According to LDA, ordered AgZnAl₀.₂₅Ga₀.₇₅Te₃ [P1, triclinic] (remark: doubtful: it includes the strain energy of another functional's geometry) has a formation energy of -0.15 eV per atom.
According to WC, SnSi2N4 [P21/m] (remark: doubtful: it includes the strain energy of another functional's geometry) has a formation energy of -0.63 eV per atom.
At the LDA level, YAl₂In₃Te₆ [C2/m, monoclinic] shows a formation energy of -0.52 eV per atom.
At the r²SCAN level, MgLaCuGa2 [I-4m2] shows a formation energy of -0.46 eV per atom.
According to r²SCAN, spinel MnNi₂O₄ (remark: doubtful: two programs disagree under PBEsol) has a formation energy of -1.44 eV per atom.
At the LDA level, Ti₃Pd₄Sb₄ [I4̄2m, tetragonal] (remark: doubtful: it includes the strain energy of another functional's geometry) shows a formation energy of -0.57 eV per atom.
At the rev-vdW-DF2 level, Y₄Al₃FeI₄ [Cm, monoclinic] shows a formation energy of -1.01 eV per atom.
At the SCAN+rVV10 level, a two-dimensional crystal of CaTlTeI [R3m, rhombohedral] (1L nanosheet) shows a formation energy of -1.25 eV per atom.
According to HSE06, PbFe2HfO6 [Pmn21] (remark: not the ground state) has a formation energy of -2.03 eV per atom.
According to HSE06, Ni₃CoPt₂ [Pm, monoclinic] (remark: doubtful: it includes the strain energy of another functional's geometry) has a formation energy of -0.32 eV per atom.
According to LDA, Zr3Pt [Pm-3n] (remark: doubtful: it includes the strain energy of another functional's geometry) has a formation energy of -0.59 eV per atom.
At the LDA level, TiIr [Cmcm, orthorhombic] (remark: doubtful: it includes the strain energy of another functional's geometry) shows a formation energy of -0.86 eV per atom.
At the r²SCAN level, Co₇IrGe₈ [R3, rhombohedral] shows a formation energy of -0.07 eV per atom.
According to LDA, Ti₂ZrS₃Se₃ [R3, rhombohedral] (remark: doubtful: it includes the strain energy of another functional's geometry) has a formation energy of -1.35 eV per atom.
At the GGA-PBEsol level, CrRu₅Si₄ [P4/mmm, tetragonal] (remark: not the ground state) shows a formation energy of -0.55 eV per atom.
At the GGA-PBEsol level, TiHf8 [P6/mmm] shows a formation energy of 0.07 eV per atom.
According to LAK, ordered AlAs₀.₃₇₅P₀.₁₂₅Sb₀.₅ [R3̄m, rhombohedral] (remark: doubtful: it includes the strain energy of another functional's geometry) has a formation energy of 0.05 eV per atom.
At the r2SCAN+SOC level, ordered Ag₂Te₀.₅Se₂.₅ [I4/m, tetragonal] (remark: doubtful: it includes the strain energy of another functional's geometry) shows a formation energy of -0.08 eV per atom.
According to HSE06, AlSnS2 [R-3m] (remark: doubtful: it includes the strain energy of another functional's geometry) has a formation energy of -0.80 eV per atom.
According to vdW-DF-C09, Hg₃Zn₃SeS₃Te₂ [Cm, monoclinic] (remark: doubtful: it includes the strain energy of another functional's geometry) has a formation energy of -0.39 eV per atom.
According to SOGGA, HfGeTe [P4/nmm, tetragonal] (remark: doubtful: it includes the strain energy of another functional's geometry) has a formation energy of -0.79 eV per atom.
According to MS-B86bl, Co₃Ag₂Cu₃ [P3m1, trigonal] (remark: doubtful: it includes the strain energy of another functional's geometry) has a formation energy of 0.18 eV per atom.
According to BLYP, Al4SnSiSe2 [I-4] (remark: doubtful: it includes the strain energy of another functional's geometry) has a formation energy of -0.46 eV per atom.
According to HSE06, YSeO₃F [P2₁/c, monoclinic] has a formation energy of -2.47 eV per atom.